DFT results

monoclinic hafnium(IV) oxide, Coᵢ defect, total magnetic moment 0 μB for q = -1 and 1 μB for q = -2 by hybrid DFT (HSE06) (remark: a lower electronic state was found; one charge is never the lowest (negative U); other motions may carry the capture; the carrier changes its orbital on the way; one vibration describes it poorly; the host also self-traps holes; from an extrapolated curve; such barriers missed their lab check, and real ones can be far lower) => nonradiative hole capture barrier in the Marcus approximation, charge state -2 before capture 0.68 eV